DFT results

Formula; Space group; System; Method; Energy of formation [eV/atom]; measured
Sr-Ag-In compound SrAg8In4; I4/mmm, #139; -; r2SCAN; -0.1; -
calcium titanium arsenide CaTiAs2; R-3m, #166; -; r2SCAN; -1.2; -
rubidium copper sulfide RbCu4S3; P4/mmm, #123; -; r2SCAN; -0.5; -
gadolinium aluminum silicide GdAlSi; I41md, #109; -; r2SCAN; -0.7; -
Cs2Mn2C12O12·2H2O; P21/c, #14; -; r2SCAN; -1.1; -
Rb2KInCl6; Fm-3m; -; r²SCAN+rVV10; -2.0; -
B1 hafnium nitride; -; -; r2SCAN; -1.9; formation enthalpy = -88.24 kcal/mol (cubic)
strontium calcium titanium fluoride SrCa3Ti8F40; Cm, #8; -; PBE0; -3.7; -
Co(HCO2)2·2H2O; P21/c; -; r²SCAN+U; -1.1; -
lutetium copper oxide LuCuO2; R-3m, #166; -; HSE06; -2.5; -
NbO12P2SSc; Cc, #9; -; r²SCANh; -2.6; -
LiScBr4; P2/m; -; r²SCAN+rVV10; -1.9; -
magnesium tantalum oxide Mg5Ta4O15; P-3c1, #165; -; r2SCAN; -2.9; -
wurtzite indium nitride; P63mc, #186; spin-unpolarized; r2SCAN; -0.1; InN (P63mc): formation enthalpy = -4.8 kcal/mol (298 K)
HOZr4; I41md, #109; -; r2SCAN; -1.1; -
Al3BC8Ta12; P-62m, #189; spin-unpolarized; r2SCAN; -0.7; -